First-principles data

DFT-HSE06 gives Pm on K's site in K4B10O15(OH)4 (C2/c) (site 8f at 0.22 0.39 0.35) (remark: 4f levels left out) a transition level above valence band (+2/+1) of 4.10 eV, a transition level below conduction band (+2/+1) of 2.91 eV, a transition level above valence band (+1/0) of 5.08 eV, a transition level below conduction band (+1/0) of 1.93 eV, a transition level above valence band (0/-1) of 5.82 eV and a transition level below conduction band (0/-1) of 1.19 eV.
r2SCAN+rVV10 with HSE06 band edges gives O_As in BaSr2As2 (P-3m1) a transition level above valence band (+1/0) of 1.50 eV and a transition level below conduction band (+1/0) of 0.52 eV.